Computed values

Experiment gives unstrained Ga2O3 (corundum, R-3c) a smallest direct gap of 5.32 eV. According to HSE06@PBE, alpha-Ga2O3 (R-3c) (+1% biaxial strain in the (0001) plane) has a theoretical lowest direct bandgap of 4.342 eV.

According to PET-OMat-S (machine-learned potential), Cu6InBi (Pmm2) (+2.4% biaxial strain in the (001) plane) has a V/N of 15.5 Å3/atom.

At the AM05+U level, Ba1 Hf1 O6 Sr1 Ti1 (Pmmm) (-3% uniaxial deformation along [001]) shows a strain energy of 10.66 meV/atom and a uniaxial stress (tension positive) of -8.429 GPa.

At the PET-OMat-S+D3(BJ) (machine-learned potential) level, W2O3Se3 (Cmm2) shows a V/N of 26.6 Å3/atom.